{"compound": "the aqueous cleavage of the Mo-O bond of MoO2(OH)-OMoO2OH (a cluster model of MoO3) by water (helped by NH3)", "system": "3 further explicit waters, etchant at 1 mol/L, hydrolysis", "method": "ωB97M-V/SMD//B3LYP-D4", "remark": "this method missed its lab check; the metal has fewer neighbors than in many solids, so may react far more easily than its film; the metal may hold too few waters; ωB97M-V's barriers on metals are below measured ones; forms with a further bridge, which can be much lower, were left out", "gas-phase electronic energy component of the Gibbs free energy of activation at 25 °C [kJ mol⁻¹]": 24.7, "implicit-solvent correction to the activation free energy at 25 °C [kJ mol⁻¹]": 21.5, "ΔZPE‡ at 25 °C [kJ mol⁻¹]": -13.6, "thermal enthalpy correction to ΔG‡ (excluding ZPE) at 25 °C [kJ mol⁻¹]": 0.7, "ΔG‡ − ΔH‡ at 25 °C (entropic term, −TΔS‡) [kJ mol⁻¹]": -1.2}
{"compound": "aqueous cleavage of the B-O bond of B(OH)2-OSi(OH)3 (a cluster model of borosilicate glass) by HF with HCl", "system": "extra explicit H2O: 3, etchant: 1 mol/L, preassociated, mechanism: associative", "method": "ωB97M-V/SMD//B3LYP-D4", "remark": "this method missed its lab check", "gas-phase electronic energy component of the Gibbs free energy of activation at 25 °C [kJ mol⁻¹]": -75.1, "implicit-solvent correction to the activation free energy at 25 °C [kJ mol⁻¹]": 47.0, "ΔZPE‡ at 25 °C [kJ mol⁻¹]": 7.8, "thermal enthalpy correction to ΔG‡ (excluding ZPE) at 25 °C [kJ mol⁻¹]": -0.8, "ΔG‡ − ΔH‡ at 25 °C (entropic term, −TΔS‡) [kJ mol⁻¹]": 56.7}
{"compound": "breaking of the Si–O bond in the SiO₂ model compound SiF₃-OSi(OH)₃ by HF combined with HCl under aqueous conditions", "system": "extra explicit H2O: 3, etchant: 1 mol/L, preassociated, mechanism: associative", "method": "ωB97M-V/SMD//B3LYP-D4", "remark": "this method missed its lab check", "gas-phase electronic energy component of the Gibbs free energy of activation at 25 °C [kJ mol⁻¹]": -13.3, "implicit-solvent correction to the activation free energy at 25 °C [kJ mol⁻¹]": -35.8, "ΔZPE‡ at 25 °C [kJ mol⁻¹]": 15.9, "thermal enthalpy correction to ΔG‡ (excluding ZPE) at 25 °C [kJ mol⁻¹]": -2.6, "ΔG‡ − ΔH‡ at 25 °C (entropic term, −TΔS‡) [kJ mol⁻¹]": 63.7}
{"compound": "aqueous cleavage of the Sn-O bond of Sn(CH3)(OH)2-OSn(OH)2CH3 (a cluster model of a tin-oxo resist) by two HF", "system": "explicit solvation by 3 extra waters, 1 molar etchant in preassociated form, bond from metal to entering group formed first", "method": "ωB97M-V/SMD//B3LYP-D4", "remark": "this method missed its lab check; the metal has fewer neighbors than in many solids, so may react far more easily than its film; the metal may hold too few waters; ωB97M-V's barriers on metals are below measured ones; forms with a further bridge, which can be much lower, were left out", "gas-phase electronic energy component of the Gibbs free energy of activation at 25 °C [kJ mol⁻¹]": 63.8, "implicit-solvent correction to the activation free energy at 25 °C [kJ mol⁻¹]": -15.3, "ΔZPE‡ at 25 °C [kJ mol⁻¹]": -8.1, "thermal enthalpy correction to ΔG‡ (excluding ZPE) at 25 °C [kJ mol⁻¹]": 1.6, "ΔG‡ − ΔH‡ at 25 °C (entropic term, −TΔS‡) [kJ mol⁻¹]": -6.7}
{"compound": "Si–C bond-breaking reaction of Si(CH₂SiH₃)₂(OH)-CH₂SiH₃ (a cluster modeling SiC or SiCO) with F⁻ in water", "system": "3 additional explicit water molecules, 1 M etchant, associative mechanism", "method": "ωB97M-V/SMD//B3LYP-D4", "remark": "this method missed its lab check", "gas-phase electronic energy component of the Gibbs free energy of activation at 25 °C [kJ mol⁻¹]": -33.4, "implicit-solvent correction to the activation free energy at 25 °C [kJ mol⁻¹]": 111.7, "ΔZPE‡ at 25 °C [kJ mol⁻¹]": 6.4, "thermal enthalpy correction to ΔG‡ (excluding ZPE) at 25 °C [kJ mol⁻¹]": -3.1, "ΔG‡ − ΔH‡ at 25 °C (entropic term, −TΔS‡) [kJ mol⁻¹]": 63.7}
{"compound": "the aqueous cleavage of the Ge-Ge bond of Ge(GeH3)F2-GeH3 (a cluster model of germanium) by OH⁻", "system": "3 further explicit waters, etchant at 1 mol/L, associative path", "method": "ωB97M-V/SMD//B3LYP-D4", "remark": "this method missed its lab check; ωB97M-V's barriers for Ge and SiGe are far above those from measured etch rates", "gas-phase electronic energy component of the Gibbs free energy of activation at 25 °C [kJ mol⁻¹]": 125.0, "implicit-solvent correction to the activation free energy at 25 °C [kJ mol⁻¹]": 7.4, "ΔZPE‡ at 25 °C [kJ mol⁻¹]": -20.6, "thermal enthalpy correction to ΔG‡ (excluding ZPE) at 25 °C [kJ mol⁻¹]": 0.6, "ΔG‡ − ΔH‡ at 25 °C (entropic term, −TΔS‡) [kJ mol⁻¹]": -6.4}
{"compound": "aqueous cleavage of the Si-O bond of Si(OSi(OH)3)2F-OSi(OH)3 (a cluster model of SiO2) by HF", "system": "3 additional explicit water molecules, 1 M etchant, associative mechanism", "method": "ωB97M-V/SMD//B3LYP-D4", "remark": "this method missed its lab check", "gas-phase electronic energy component of the Gibbs free energy of activation at 25 °C [kJ mol⁻¹]": 58.3, "implicit-solvent correction to the activation free energy at 25 °C [kJ mol⁻¹]": -72.1, "ΔZPE‡ at 25 °C [kJ mol⁻¹]": 9.3, "thermal enthalpy correction to ΔG‡ (excluding ZPE) at 25 °C [kJ mol⁻¹]": -3.6, "ΔG‡ − ΔH‡ at 25 °C (entropic term, −TΔS‡) [kJ mol⁻¹]": 61.1}
{"compound": "Si-Si bond cleavage in Si(SiH₃)₂(OH)-SiH₃ (a cluster model of silicon) by HF in aqueous solution", "system": "1 further explicit water, etchant at 1 mol/L, associative path", "method": "ωB97M-V/SMD//B3LYP-D4", "remark": "this method missed its lab check; a lower path may exist", "gas-phase electronic energy component of the Gibbs free energy of activation at 25 °C [kJ mol⁻¹]": 157.6, "implicit-solvent correction to the activation free energy at 25 °C [kJ mol⁻¹]": -58.5, "ΔZPE‡ at 25 °C [kJ mol⁻¹]": -5.2, "thermal enthalpy correction to ΔG‡ (excluding ZPE) at 25 °C [kJ mol⁻¹]": -0.3, "ΔG‡ − ΔH‡ at 25 °C (entropic term, −TΔS‡) [kJ mol⁻¹]": 43.6}